crystal, symmetry, system, functional, result
spinel MnRh2O4(100), -, -, DFT (r2SCAN), surface energy per unit area 1.66 J/m^2
trigonal CsNdSb4O12, "P-31m, trigonal", carriers: electrons, "PBEsol, with HSE06's band energies", "best-axis electron mobility from a full-matrix-element calculation 52 cm²/(V s); basal-plane electron mobility (tetragonal, trigonal or hexagonal crystal) 52 cm²/(V s); electron mobility along the c axis of a tetragonal, trigonal or hexagonal crystal 29 cm²/(V s); weighted electron mobility μ(m*_DOS/me)^(3/2) 14 cm²/(V s); electron momentum scattering time 12 fs; thermopower magnitude at an electron density of 10¹⁸ cm⁻³ from the same model 360 μV K⁻¹"